First-principles data

r2SCAN gives GaMgRhTi [#216] a direction-averaged hole mass mh (harmonic mean) of 0.873 m_0, a shear modulus (VRH average) of 54.99 GPa, an E_VRH of 146.2 GPa, a c11 of 171.1 GPa and a c12 of 129.3 GPa.
PET-OMAD-S (machine-learned potential) predicts that Ge4Mg3Sr5 [#215] has a speed of sound (shear waves, polycrystal) of 1.776 km s⁻¹ and a ΘD (elastic) of 190.5 K.
MS-PBEl gives Al2CuIr2NiTi2 [#115] a formation energy from the elements of -0.77 eV/atom.
optB86b-vdW gives NiY2Zn [#123] a formation energy from the elements of -0.41 eV/atom.
MACE-MPA-0 (machine-learned potential) predicts that Ru6Si4Zr [#187] has a shear modulus (VRH average) of 93.21 GPa, an E_VRH of 246.2 GPa, a c11 of 349.9 GPa, a c12 of 144.1 GPa, a c13 of 193.8 GPa and a c33 of 299.2 GPa.
r2SCAN predicts that AuPt2 [#139] has an average DOS within approximately ±0.2 eV of the Fermi level of 1.196 states/eV per atom, a Fermi-surface average of vF of 3.716 10⁵ m/s, a Drude plasma energy ħω_p averaged over directions of 6.322 eV, a ħω_p,ab of 6.643 eV, a Drude ħω_p (c-axis component) of 5.624 eV and a bulk resistivity × MFP, directional mean of 6.693 10⁻¹⁶ Ω m².
PBEsol predicts that Ti2Au2In3Ga [Fmmm] has a formation energy from the elements of -0.30 eV/atom.
PET-OMat-S (machine-learned potential) gives Fe5W3 [R32] a shear modulus (VRH average) of 79.41 GPa, an E_VRH of 212.3 GPa, a c11 of 309.4 GPa, a c12 of 139.4 GPa, a c13 of 188.2 GPa and a c33 of 309.6 GPa.
r2SCAN gives CuAgGa2Se4 [I-4] a speed of sound (shear waves, polycrystal) of 2.070 km s⁻¹ and a ΘD (elastic) of 242.0 K.
PBEsol predicts that V2In [I4/mmm] (-1% biaxial strain in the (001) plane) has a calculated Eg of 0.00 eV.
r2SCAN predicts that GaTiZnZr [#119] has a ρλ perpendicular to the c-axis of 11.25 10⁻¹⁶ Ω m² and a ρλ along the c-axis of 30.17 10⁻¹⁶ Ω m².
PBEsol predicts that AlAs4GaInV [#6] has a formation energy from the elements of -0.13 eV/atom.
r2SCAN gives In4Pd3Pt [#6] (remark: without LO-TO splitting) a highest-frequency Γ mode without LO–TO splitting of 185 cm⁻¹.
DD-r²SCANH predicts that BrINbO [#1] has a calculated Eg of 2.14 eV.
PBEsol predicts that MgOSrTe [#186] has a lowest optical phonon frequency at Γ (imaginary shown as negative) of 52.77 cm⁻¹, an average high-frequency dielectric constant of 5.009, a zero-frequency electronic refractive index (directional average) of 2.238 and a signed birefringence (nε − nω) of -0.161.
AFQMC gives In4P2AsSb [I-4] a cohesive energy (E_coh) of 3.178 eV/atom.